Calculated properties

Compound; Space group; System; Method; Remark; Result
AlScMg12Li2O16(1 1 0) surface; P4/mmm, tetragonal; -; r2SCAN+rVV10; -; specific surface energy 1.2 J/m²
GeSiP2H2; Cm, monoclinic; -; DFT (r2SCAN); -; V/N 18 Å³/atom
fergusonite lutetium orthoniobate; C2/c, monoclinic; -; DFT (r2SCAN); -; "modulus of rigidity 65 GPa; Young's modulus 172 GPa"
MgBiYGeO6; P21, monoclinic; -; MPB, on r2SCAN with the gap of HSE06; -; minimum wavelength for anomalous GVD in a waveguide 604 nm
SrTb2S4; Pnma; -; r2SCAN+rVV10; -; E_form -2.5 eV/atom
2H-copper aluminum dioxide; P63/mmc, hexagonal; -; hybrid DFT (HSE06); -; theoretical lowest direct bandgap 3.93 eV
nickel(II) chromate (NiCrO4); Cmcm, orthorhombic; -; r2SCAN+U; -; E_form -1.6 eV/atom
HfBe2; P63/mmc; -; DFT (r2SCAN); -; V/N 13 Å³/atom
MgHBr; R-3m, rhombohedral; -; r2SCAN+rVV10; -; E_form -0.9 eV/atom
BaSr2PbTe4; Pmmm; -; r2SCAN+rVV10; -; bulk elastic modulus 37 GPa
MnCsO2; I-42d, tetragonal; -; r2SCAN+U; -; "volumetric mass density 4.83 g cm⁻³; energy relative to competing phases 120 meV/atom; D(E_F) 0.32 per eV per atom"
InNb6N3; P63/mmc; -; DFT (r2SCAN); -; V/N 14 Å³/atom
Cu5Zn4Al; P4/m; -; DFT (r2SCAN); -; "majority-minus-minority spin polarisation of the current 0.00 %; lowest plasma frequency ω_p along any direction 8.04 eV; ω_p (maximum over directions) 8.36 eV; electron mean free path–resistivity product λρ_0 9.1 10⁻¹⁶ Ω m²; best-axis resistivity scaling figure of merit ρ_0 × λ 9.0 10⁻¹⁶ Ω m²; ρλ figure of merit along the least favorable axis 9.4 10⁻¹⁶ Ω m²"
Hg2GeTe4; I-42m, tetragonal; -; r2SCAN+rVV10; -; E_form -0.1 eV/atom
NbBa2Li3P4; P-3m1, trigonal; -; hybrid DFT (HSE06); -; theoretical electronic band gap 0.7 eV
Na3NdAs; P4/nmm; -; DFT (r2SCAN); -; "volumetric mass density 2.75 g cm⁻³; energy relative to competing phases 86 meV/atom; D(E_F) 0.42 per eV per atom"
TiLaAsO6; P6322, hexagonal; -; r2SCAN+U; -; magnetization M 0.0 μB per atom
Ag4Mg2Ac; I4/mmm, tetragonal; -; DFT (r2SCAN); -; E_form -0.3 eV/atom
manganese monoboride (MnB); I41/amd, tetragonal; -; Meep, on r2SCAN; -; "dense L/S contrast of the mask 96.4 %; reticle-induced offset in best focus between two pitches 5.7 nm"
IrCoFe2; P4/mmm, tetragonal; -; G₀W₀@PBEsol; -; "G0W0/PBEsol hot-electron lifetime at 2 eV 2.1 fs; electron inelastic mean free path at 2 eV (G0W0 on top of PBEsol) 1.2 nm; electron inelastic mean free path at 5 eV (G0W0 on top of PBEsol) 1.2 nm; G0W0/PBEsol hot-hole lifetime at 2 eV 4.7 fs; inelastic mean free path λ_h for holes at 2 eV from one-shot GW with a PBEsol starting point 0.8 nm; PBEsol-based G₀W₀ electron inelastic mean free path ratio (majority over minority spin) at 2 eV 16.4"
W2Se3S; P-6m2, hexagonal; -; hybrid DFT (HSE06); -; theoretical electronic band gap 0.9 eV
Hf7ScCsO16; P1, triclinic; temperature: 300; DFT (r2SCAN); -; r2SCAN BTE lattice thermal conductivity along c at 300 K 3.77 W/(m K)
TiAlSbO6; P42nm, tetragonal; -; r2SCAN, quasi-harmonic to first order; -; "r²SCAN orientation-averaged coefficient of linear thermal expansion at 300 K 5.0 ×10⁻⁶ K⁻¹; average linear thermal expansion coefficient from 300 to 1000 K calculated with r2SCAN 6.6 ×10⁻⁶ K⁻¹; average Grüneisen parameter at 300 K (r2SCAN) 1.16; thermal pressure coefficient αK_T at 300 K calculated with r²SCAN 3.26 MPa/K"
GaSiAsSe; R3m; -; vdW-DF3-opt2; -; theoretical electronic band gap of an unsupported layer 1.96 eV
AlZn3; R-3m, rhombohedral; -; DFT (r2SCAN); -; "majority-minus-minority spin polarisation of the current 0.00 %; lowest plasma frequency ω_p along any direction 7.52 eV; ω_p (maximum over directions) 8.06 eV; electron mean free path–resistivity product λρ_0 10.4 10⁻¹⁶ Ω m²; best-axis resistivity scaling figure of merit ρ_0 × λ 10.2 10⁻¹⁶ Ω m²; ρλ figure of merit along the least favorable axis 10.4 10⁻¹⁶ Ω m²"
Be3P2Se2(1 0 2) surface; I41/amd, tetragonal; -; r2SCAN+rVV10; may be polar; specific surface energy 1.0 J/m²
Be2TeSe(0 1 0) surface; Pna21, orthorhombic; -; DFT (r2SCAN); -; specific surface energy 0.4 J/m²
HfCdS3; R-3, rhombohedral; -; DFT (r2SCAN); -; E_form -1.4 eV/atom
WVBiO6; Pna21, orthorhombic; -; r2SCAN+U; -; "modulus of rigidity 77 GPa; Young's modulus 193 GPa"
Cu4Mg4LiGe4; P-42m, tetragonal; -; r2SCAN+rVV10; -; E_form -0.2 eV/atom
aluminium metaborate (AlB3O6); P63/m, hexagonal; -; DFT (r2SCAN); -; "optical permittivity ε_opt 2.45; lowest optical phonon frequency at Γ 86 cm⁻¹; maximum zone-center phonon frequency with LO-TO splitting 1553 cm⁻¹"
AlCoMgO4; P4122, tetragonal; temperature: 300; hybrid DFT (HSE06); -; "BTE-calculated κ_latt in the direction of easiest heat flow at 300 K (DFT-HSE06) 46.61 W/(m K); κ_L,avg (300 K, isotopically pure, BTE, HSE06) 45.08 W/(m K); relative weight of the four-phonon channel in the scattering of phonons that carry heat, from HSE06-based Boltzmann transport at 300 K 1.5 %; mean free path above which phonons carry half of the heat at 300 K (Boltzmann transport, HSE06) 180.2 nm; κ_ph(300 K) along a from HSE06 Boltzmann transport calculations 43.64 W/(m K); κ_ph,b (300 K, HSE06 BTE) 43.64 W/(m K)"